DFT results

HSE06 predicts that monoclinic Mg1 Nb2 O8 Tl4 (C2/m) has a computed direct gap Eg^dir of 3.13 eV, a computed SOC-corrected band gap of 3.07 eV, a density of 6.09 g cm⁻³ and a signed distance to the hull of all other phases (positive above) of 34 meV/atom.
r2SCAN+U gives triclinic Fe3 Na6 O16 P4 (P-1) a computed direct gap Eg^dir of 2.75 eV.